First-principles data

According to HSE06, Cu2InSe2S [#9] has a density of states within about 0.4 eV of the Fermi level of 0.393 states/eV per atom.
According to rVV10, a chlorine atom occupying a selenium lattice site (site 4 of 6) in Pt5Se6Te4 [#156] (1 in 18) has a density of states within about 0.4 eV of the Fermi level of 0.373 states/eV per atom.
At the PBEsol level, a neutral Cu vacancy (site 7 of 7) in RhAuCu14 [Amm2] (48-atom cell) shows a density of states within about 0.4 eV of the Fermi level of 0.401 states/eV per atom.
According to HSE06, HfPd6Zn5 [#65] has a density of states within about 0.4 eV of the Fermi level of 0.246 states/eV per atom.
According to r2SCAN+rVV10, a ruthenium atom occupying a cobalt lattice site in a sheet of CoO2 (cobalt(IV) oxide) (1 in 12) has a density of states within about 0.4 eV of the Fermi level of 0.365 states/eV per atom, a spin polarisation near the Fermi level of -86.71 %, a net spin moment of the cell of 13 μB and a largest spin moment on one atom of 1.720 μB.
According to HSE06, Nb substituting for Pt (11-fold site) in Pt2Ge [P31m] (1 in 18) has a density of states within about 0.4 eV of the Fermi level of 0.253 states/eV per atom.
According to HSE06, a neutral gold-site vacancy (site 3 of 4) in PdAu7Ag4 [#2] (24-atom cell) has a density of states within about 0.4 eV of the Fermi level of 0.237 states/eV per atom.
At the HSE06 level, a cadmium atom occupying a germanium lattice site in Ti5Ge3 [#193] (1 in 12) shows a density of states within about 0.4 eV of the Fermi level of 0.430 states/eV per atom.
At the PBEsol level, Cd substituting for Sn in CaLaPt4Sn2 [P-6m2] (1 in 8) shows a density of states within about 0.4 eV of the Fermi level of 0.487 states/eV per atom.
According to PBEsol, TaPtSi [Pnma] has a density of states within about 0.4 eV of the Fermi level of 0.519 states/eV per atom.
According to LDA, TiRuIr2O8 [#44] has a density of states within about 0.4 eV of the Fermi level of 0.489 states/eV per atom.
According to optB88-vdW, HfTiNbSi6 [Cm] has a density of states within about 0.4 eV of the Fermi level of 0.624 states/eV per atom.
At the r2SCAN level, a tantalum atom occupying a niobium lattice site (site 1 of 2) in Nb2WMo4 [#160] (1 in 8) shows a density of states within about 0.4 eV of the Fermi level of 0.478 states/eV per atom.
According to r2SCAN-L, Al4Co [#12] has a density of states within about 0.4 eV of the Fermi level of 0.336 states/eV per atom.
According to PBEsol, a sodium atom occupying a zirconium lattice site (site 3 of 3) in ScZr5Ru4 [#123] (1 in 20) has a density of states within about 0.4 eV of the Fermi level of 0.742 states/eV per atom.
At the PBEsol level, Ti3MoCo2 [#123] shows a density of states within about 0.4 eV of the Fermi level of 0.929 states/eV per atom.
At the r2SCAN level, a neutral hafnium antisite on the zinc site in ScHfRhZn [#216] (32-atom cell) shows a density of states within about 0.4 eV of the Fermi level of 0.709 states/eV per atom.
According to r2SCAN, W substituting for Cu in infinite-layer SrCuO2 [P4/mmm] (1 in 8) has a density of states within about 0.4 eV of the Fermi level of 0.176 states/eV per atom.
At the HSE06 level, ZrWMo2S8 [#187] shows a density of states within about 0.4 eV of the Fermi level of 0.106 states/eV per atom.
According to rev-vdW-DF2, TiS (titanium monosulphide) [#194] has a density of states within about 0.4 eV of the Fermi level of 0.644 states/eV per atom.
According to HSE06, OsAl2B2 [P4/mbm] has a density of states within about 0.4 eV of the Fermi level of 0.154 states/eV per atom.
According to r2SCAN, a strontium atom occupying a lanthanum lattice site (next to 3 S and 3 Se) in La8AsSe4S3 [#166] (1 in 16) has a density of states within about 0.4 eV of the Fermi level of 0.491 states/eV per atom.
At the HSE06 level, In4Al4S7I [#8] (far pair) shows a density of states within about 0.4 eV of the Fermi level of 0.047 states/eV per atom.
At the LDA level, a manganese atom occupying a titanium lattice site in TiCr2 [#227] (1 in 8) shows a density of states within about 0.4 eV of the Fermi level of 0.855 states/eV per atom, a spin polarisation near the Fermi level of 1.90 %, a net spin moment of the cell of 0.213 μB and a largest spin moment on one atom of 0.264 μB.
According to rMS-RPBEl, a neutral magnesium-site vacancy in MgPt2Ga [#139] (32-atom cell) has a density of states within about 0.4 eV of the Fermi level of 0.220 states/eV per atom.
At the LDA level, Sr2PtPd3Si4 [#21] shows a density of states within about 0.4 eV of the Fermi level of 0.476 states/eV per atom.
According to PBEsol, a platinum atom occupying a silicon lattice site in tetragonal yttrium disilicide (1 in 20) has a density of states within about 0.4 eV of the Fermi level of 0.407 states/eV per atom.
According to vdW-DF2, a germanium atom occupying an indium lattice site (next to 3 Ag, 12 Cu and 1 In) in AgCu8In3 [#156] (1 in 9) has a density of states within about 0.4 eV of the Fermi level of 0.309 states/eV per atom.
According to LDA, RuSn2 [#140] has a density of states within about 0.4 eV of the Fermi level of 0.643 states/eV per atom.
According to LDA, CaNiSi2 [#63] has a density of states within about 0.4 eV of the Fermi level of 0.333 states/eV per atom.
According to rVV10, Sn4S7Te [#6] has a density of states within about 0.4 eV of the Fermi level of 0.159 states/eV per atom, a shear modulus (Hill average) of 18.27 GPa, a Young's modulus (Hill average) of 46.53 GPa and a Poisson's ratio (Hill average) of 0.273.
At the r2SCAN+SOC level, Zr2Ta4C5Si [Pm] shows a density of states within about 0.4 eV of the Fermi level of 0.291 states/eV per atom.